Simulation summary

Hf₅In₃ [#193], Zr(Hf) (8-fold site), sublattice concentration 1/20; HSE06; density of states N(E) averaged over approximately EF ± 0.4 eV: 0.618 states/eV per atom
TaNbCr₃Ni [#10]; r2SCAN (remark: doubtful: the cells may be in different spin or electronic states, so their differences needn't come from the stated change); density of states N(E) averaged over approximately EF ± 0.4 eV: 1.159 states/eV per atom
Ag₅Cu₂Al₇ [#187], Si(Al) (site 1 of 4), with 3.57% silicon; PBEsol; density of states N(E) averaged over approximately EF ± 0.4 eV: 0.269 states/eV per atom
MnAl12 [Im-3], Si substituting for Mn, 1 in 4; PBEsol; density of states N(E) averaged over approximately EF ± 0.4 eV: 0.399 states/eV per atom